First-principles data

At the DFT (r2SCAN) level, rock-salt CdS in Fm-3m shows an absorption edge at α = 10 μm⁻¹ of 2.978 eV, an optical reflectivity at a wavelength of 589 nm of 26.18 %, a 589 nm refractive index of 3.096, an Im(ñ) at 589 nm of 0.001, a 193 nm refractive index of 1.600 and an Im(ñ) at 193 nm of 1.904. As measured, CdS (phase not stated) has a refractive index of 2.5 (average index, visible).